DFT results

According to TASK, interstitial hydrogen near the interface between amorphous Y2O3 and the underlying amorphous SiO2 (on the a-Y2O3 side, 3.7 Å from interface 1, bonds: 1 O at charge +1, 3 Y at charge -1) (remark: one site in one model; a metastable level in HSE06; includes a wider rearrangement of the stack; the H stays a proton, with its electrons on the stack's own atoms; its depth differs with its charge; the same calculation in HSE06 missed its lab check) has a (+1/0) charge transition level above the VBM of amorphous Y2O3 of 3.98 eV and a (0/-1) charge transition level above the VBM of amorphous Y2O3 of 0.77 eV.
According to LDA on r²SCAN+rVV10 geometries, a shorted capacitor of polar (Pca21) Hf0.5Zr0.5O2 (111) between Ir(111) electrodes (6 cation planes thick, ordered alloy, fcc Ir strained to fit the film, abrupt single-domain model, polarization counted from cubic fluorite, with 1 O added for each outermost cation at its top interface, polarized away from the top interface) (remark: the same calculation in HSE06 missed its lab check) has an n-type SBH (polarization away from the interface) of 2.77 eV, an n-type Schottky barrier with polarisation pointing towards the interface of 1.96 eV, a hole barrier Φh at the interface with negative bound polarization charge of 1.13 eV and a p-type SBH (polarization into the interface) of 1.93 eV.
According to r²SCAN+rVV10, the reaction O-H* + SiH3(NiPr2) → O-SiH3* + HNiPr2 (first ligand exchange) on hydroxylated bixbyite Y2O3(111), with 3.1 bridging OH per nm² (1.94 nm² cell) (remark: this method missed its lab check on barriers; a higher saddle may lie on the way; the path ends above the lowest product, and the step's own rise may be far lower) has an Ea,overall incl. desorption (largest energy increase from any state to a later one) of 1.17 eV.
At the ωB97M-V/SMD//B3LYP-D4 level, the oxidation of the Si–Ge bond in Si(OH)3-GeH3 (a cluster model of SiGe) by aqueous H2O2 in the presence of HCl (3 extra explicit H2O, preassociated etchant at 1 mol/L, multistep oxidation) (remark: this method missed its lab check; ωB97M-V's barriers for Ge and SiGe are far above those from measured etch rates) shows a gas-phase electronic contribution to the activation free energy at 25 °C of -19.1 kJ/mol, a continuum solvation correction ΔΔG_solv to the free-energy barrier at 25 °C of 52.7 kJ/mol, a zero-point component ΔE_ZPE of the Gibbs activation energy at 25 °C of 3.9 kJ/mol, a ΔH_therm contribution to ΔG‡(25 °C) of -2.7 kJ/mol and an entropic barrier −TΔS‡ at 25 °C of 59.4 kJ/mol.
At the PBE0-D3(BJ)/SMD//B3LYP-D4 level, aqueous OH⁻ etching of the Si–O bond of Si(OH)3-OC(O)CH3 (cluster model of deposited SiO2) (explicit solvation by 3 further H2O, 1 mol dm⁻³ etchant, by an associative mechanism) (remark: this method missed its lab check; the change with temperature is unreliable) shows a log10 of the per-bond transition state theory rate in s⁻¹ at 80 °C in 1 M etchant of 4.6.
At the r²SCAN+rVV10 level, the ligand transfer F* + HCOOH → HCOO* + HF, which hands HCOO to a top Ga atom (originally bonded to 5 F) on fivefold site of GaF3(01-12) (lateral cell area of 2.01 nm²) (remark: this method missed its lab check on barriers; a lower path may exist) shows a ΔE‡ relative to the adsorbed state of 1.28 eV, a relative energy of the transition state, with the separated reactants as zero of -0.68 eV, a transition-state energy relative to the adsorbed products of 1.95 eV and an Ea,overall (largest rise from any state to a later one, incl. desorption) of 1.48 eV.
At the B3LYP-D4/C-PCM level, H3PO4-assisted hydrolysis of the Si–O bond in the SiO2 cluster model SiF3-OSi(OSiH3)3 in aqueous solution (explicit solvation by 3 further H2O, 1 mol dm⁻³ etchant, by an associative mechanism) (remark: this method missed its lab check) shows a ΔG at 25 °C from the lower to the upper of the two points defining the ωB97M-V barrier of 26.3 kJ/mol.
According to RPBE on rescaled r²SCAN geometries, a free-standing 0.66 nm thick (112) film of NbP [#109] (asymmetric slab of 6 atomic layers, ordered F adlayer of 3.4 atoms/nm² on the Nb-terminated top surface, T = 300 K, transport along [11-1]) (remark: not checked against measurements; functionals differ widely on its moments) has a ballistic-limit G/W (chemical potential shift Δμ = -0.2 eV) of 1.92 G₀/nm, a ballistic-limit G/W (chemical potential shift Δμ = -0.1 eV) of 1.88 G₀/nm, a ballistic-limit G/W (chemical potential shift Δμ = +0.1 eV) of 2.47 G₀/nm and a ballistic-limit G/W (chemical potential shift Δμ = +0.2 eV) of 1.98 G₀/nm.
At the transition-state theory with Eckart tunneling on PW6B95-D3(BJ)//ωB97X-D3(BJ) level, the metathesis reaction RuOF4 + SiH2I2 → RuOF3I + SiH2FI in the gas phase (remark: not checked against measurements) shows a log10 of the high-pressure-limit rate constant (cm³ molecule⁻¹ s⁻¹) at 100 °C of -17.5, a log10 of the high-pressure-limit rate constant (cm³ molecule⁻¹ s⁻¹) at 200 °C of -17.0, a log10 of the high-pressure-limit rate constant (cm³ molecule⁻¹ s⁻¹) at 300 °C of -16.6 and a log10 of the high-pressure-limit rate constant (cm³ molecule⁻¹ s⁻¹) at 400 °C of -16.3.
At the rev-vdW-DF2//r²SCAN+rVV10 level, the reaction O-Zr(NMe2)3* + O3 → O-Zr(NMe2)2(NMeCH2-OOOH)* (oxidant's insertion; following O-H* + Zr(NMe2)4 → O-Zr(NMe2)3* + HNMe2; the grafted Zr is bonded to one O and one OH of the surface) on α-cristobalite SiO2(101) terminated by 4.9 non-geminal single silanol groups per nm² (1.63 nm² slab cell) (remark: not checked against measurements; an electron probably moves on adsorption; its electronic state is in doubt; the starting surface has a lower form; the surface has already gained unpaired spins) shows a ΔE_ads before reaction (negative if bound) of -1.64 eV.
According to HSE06 on r²SCAN geometries, an O atom (bonded to 3 In at 2.05 to 2.09 Å) in In-Ga-Zn oxide (amorphous, 3:1:1 metal atomic ratio) (defect-free, melt-quenched sample 6) (remark: such values missed their lab check; a learned potential made the glass) has a nuclear quadrupole coupling constant C_Q of ¹⁷O of 3.96 MHz.
At the RPBE level, Ni replacing Sc at the Σ3 (112) symmetric tilt boundary about [1-10] in Cu3Au-type Al3Sc (Γ = 1/1.64 atoms/nm²) (remark: not checked against measurements) shows a min E_seg vs. substitutional solute in bulk Al3Sc (E_seg < 0: segregation favored) of -0.91 eV.